When VNbS4 (Cmmm) is calculated with rSCAN, the DOS within ~0.2 eV of E_F is 0.630 states/eV per atom. We ran rev-vdW-DF2 on SnSeTe (P3m1) and found that its DOS within ~0.2 eV of E_F is 0.576 states/eV per atom and its average Fermi velocity is 6.985 10⁵ m/s.